Within r2SCAN meta-GGA, a substitutional tellurium atom adjacent to a vacancy (Te$_{\mathrm{Si}}$–V$_{\mathrm{Si}}$) in c-Si (total magnetic moment 1 μB for q = +1 and 2 μB for q = 0) (remark: the spin is unsure; such values missed their lab check) is found to have a 0 K emission peak width (FWHM) for capture of a CBM electron by the +1 charge state of 0.11 eV.

Within HISS, substitutional sulfur on the oxygen site (S$_{\mathrm{O}}$) in low quartz (O$_2$Si) (total magnetic moment 1 μB for q = +1 and 0 μB for q = 0) (remark: such values missed their lab check) is found to have a 0 K emission peak width (FWHM) for capture of a CBM electron by the +1 charge state of 0.67 eV and a spectral width of the emission at T = 0 K (h⁺ capture, initial q = 0) of 0.65 eV.